{"compound": "InAuN2", "space_group": "R-3m", "method": "r2SCAN", "density of states within about 0.2 eV of the Fermi energy [states/eV per atom]": 0.567, "average Fermi velocity [10⁵ m/s]": 5.106}
{"compound": "VTaC2", "space_group": "P4/mmm", "method": "PBE", "density of states within about 0.2 eV of the Fermi energy [states/eV per atom]": 0.516, "average Fermi velocity [10⁵ m/s]": 5.096}
{"compound": "trigonal SnGeSe4", "space_group": "P-3m1", "method": "LDA", "remark": "doubtful", "density of states within about 0.2 eV of the Fermi energy [states/eV per atom]": 0.232}
{"compound": "orthorhombic Ca2MgPdCu", "space_group": "Imm2", "method": "PBE", "density of states within about 0.2 eV of the Fermi energy [states/eV per atom]": 0.541}
{"compound": "monoclinic WMoS4", "space_group": "P2/m", "method": "LDA", "density of states within about 0.2 eV of the Fermi energy [states/eV per atom]": 0.311}
{"compound": "rammelsbergite (NiAs2)", "space_group": "Pnnm", "system": "+1.6% biaxial strain in the (001) plane", "method": "LDA (VWN)", "density of states within about 0.2 eV of the Fermi energy [states/eV per atom]": 0.414}
{"compound": "hexagonal LiTaF3", "space_group": "P6_3/mmc", "system": "-0.8% uniaxial strain parallel to [1-100]", "method": "PBE", "density of states within about 0.2 eV of the Fermi energy [states/eV per atom]": 0.915, "strain energy [meV/atom]": 0.005, "applied uniaxial stress (σ > 0 for tension) [GPa]": -0.050}
{"compound": "orthorhombic Sc3RuIr2P3", "space_group": "Amm2", "system": "under biaxial strain of +1% in the (010) plane", "method": "LDA", "density of states within about 0.2 eV of the Fermi energy [states/eV per atom]": 0.504, "strain energy [meV/atom]": 3.426, "average in-plane stress (σ_xx + σ_yy)/2 (tensile > 0) [GPa]": 3.753}
{"compound": "FeI2", "system": "sheet, +1.2% biaxial strain in its plane", "method": "RPBE", "density of states within about 0.2 eV of the Fermi energy [states/eV per atom]": 1.438, "electron spin polarization in an energy window around E_F [%]": -100, "largest local spin magnetic moment μ_spin [μB]": 3.321}
{"compound": "tetragonal BaMnPd2", "space_group": "P4/mmm", "method": "LDA", "density of states within about 0.2 eV of the Fermi energy [states/eV per atom]": 0.523, "average Fermi velocity [10⁵ m/s]": 4.308, "electron spin polarization in an energy window around E_F [%]": 5.85, "largest local spin magnetic moment μ_spin [μB]": 3.905}
{"compound": "2H-silver", "method": "WC", "density of states within about 0.2 eV of the Fermi energy [states/eV per atom]": 0.291}
{"compound": "TiPBr", "system": "ultrathin sheet, uniaxially strained in-plane by +1.5%, normal to a shortest lattice vector", "method": "PBEsol", "remark": "doubtful", "density of states within about 0.2 eV of the Fermi energy [states/eV per atom]": 0.187}
{"compound": "vanadium diselenide (VSe2)", "system": "ultrathin sheet", "method": "r2SCAN", "density of states within about 0.2 eV of the Fermi energy [states/eV per atom]": 0.829}
{"compound": "Pt2Al3", "space_group": "P-3m1", "system": "at 16 GPa", "method": "LDA", "density of states within about 0.2 eV of the Fermi energy [states/eV per atom]": 0.165}
{"compound": "trigonal Nb3W2Mo", "space_group": "P3m1", "system": "-0.8% uniaxial strain parallel to [11-20]", "method": "revPBE", "density of states within about 0.2 eV of the Fermi energy [states/eV per atom]": 0.644}
{"compound": "tetragonal barium iron niobate (Ba2FeNbO6)", "space_group": "P4/mmm", "method": "revPBE", "density of states within about 0.2 eV of the Fermi energy [states/eV per atom]": 0.221, "electron spin polarization in an energy window around E_F [%]": -56.29, "largest local spin magnetic moment μ_spin [μB]": 3.619}